compound, case, method, remark, ¹⁷O NMR quadrupolar coupling parameter C_Q [MHz], ηQ
amorphous InGaZnO4 cooled from the melt at 270 K/ps, "O atom (bonded to 2 In and 2 Ga; 3.09 Å from the defect) at interstitial H (charge +1; as a hydroxyl; nearest metals Zn at 2.3 Å, In at 2.6 Å, Ga at 2.6 Å, Zn at 2.7 Å and In at 3.0 Å)", r²SCAN, such values missed their lab check; a learned potential made the glass, 2.92, 0.20